diffusion of the Si self-interstitial along the Σ3 (111)[1-10] symmetric tilt grain boundary in fluorite NiSi2
functional: RPBE
remark: not checked against measurements; the defect's lowest form includes an antisite, and might come apart
segregation energy from the same defect in bulk NiSi2 (negative if bound): -3.29 eV